HSE06 predicts that W on Nb's site in DyNbO4 in I41/a (remark: 4f levels left out) has a transition level ε(1+/0) measured from the VBM of 3.93 eV and a transition level ε(1+/0) measured down from the CBM of 1.53 eV.